First-principles data

Calculations on a neutral Ag monovacancy (V_Ag) in Ag2Au9Pd (space group P4/mmm, No. 123) (vs. pure elements, 24 atoms/cell) with r2SCAN yield a defect formation energy of 0.70 eV.
Calculations on a neutral Pd vacancy (site 1 of 3) in Fe4PtPd3 (space group Cmmm) (32-atom cell, from the pure elements) with PET-OMat-S (machine-learned potential) yield a defect formation energy of 2.04 eV.
With PBEsol, we obtain for the neutral Na self-interstitial (Na_i) in InNaSb (space group P1, No. 1) (vs. pure elements, 36 atoms/cell) (remark: doubtful) a defect formation energy of -0.56 eV.
Calculations on a neutral Mg monovacancy (V_Mg) in Ga3Pd2RhMg3 (space group P-62m, No. 189) (vs. pure elements, 27 atoms/cell) with HSE06 (remark: doubtful: it includes the strain energy of another functional's geometry) yield a defect formation energy of 1.77 eV.
With MS-B86bl, we obtain for a neutral Al-on-Sc antisite (site 1 of 4) in Sc5Al3N8 (space group P4mm) (32-atom cell, from the pure elements) (remark: doubtful: it includes the strain energy of another functional's geometry) a defect formation energy of 1.76 eV.
With r2SCAN-L, we obtain for a neutral Ir antisite on the Zr site (Ir_Zr) in PdIr2Zr (space group P4/mmm, No. 123) (vs. pure elements, 32 atoms/cell) (remark: doubtful: it includes the strain energy of another functional's geometry) a defect formation energy of 4.18 eV.
With PET-OMat-S (machine-learned potential), we obtain for a neutral Ge monovacancy (V_Ge) (4-fold site) in Rh4HfLa2Ge3 (space group P-4m2, No. 115) (vs. pure elements, 30 atoms/cell) a defect formation energy of 2.77 eV.
With MACE-MPA-0 (machine-learned potential), we obtain for the neutral Ge self-interstitial (Ge_i) in NiCo3Ge8 (space group C2, No. 5) (vs. pure elements, 36 atoms/cell) a defect formation energy of 2.27 eV.
Calculations on a neutral Ga monovacancy (V_Ga) (next to 2 N) in Ga5NAs4 (space group Imm2, No. 44) (vs. pure elements, 30 atoms/cell) with HSE06 (remark: doubtful: it includes the strain energy of another functional's geometry) yield a defect formation energy of 2.83 eV.
Calculations on a neutral Si antisite on the Se site (Si_Se) in a sheet of Si2Se (24-atom cell, Se-rich growth conditions) with BLYP (remark: doubtful: it includes the strain energy of another functional's geometry) yield a defect formation energy of 2.03 eV.
With r2SCAN, we obtain for a neutral Ta antisite on the W site (Ta_W) in WNbTa2C3 (space group R3m, No. 160) (vs. pure elements, 28 atoms/cell) a defect formation energy of -1.16 eV.
Calculations on a neutral interstitial H atom (H_i) in AgNCO (space group R3m, No. 160) (vs. pure elements, 32 atoms/cell) with r2SCAN (remark: doubtful: the cell's symmetry or starting geometry may have kept it from a lower structure) yield a defect formation energy of 1.89 eV.